Calculated properties

crystal & system & theory & remark & free surface segregation energy E$_{seg}$ (bulk Rh interstitial reference, most stable site on either fracture surface, exothermic negative) [eV] \\
\hline
B segregated at the Σ5 (210)[001] symmetric tilt grain boundary in fcc Rh & A = 0.81 nm² per solute & r2SCAN & not checked against measurements; the host has moments that may be an artifact & -0.99 \\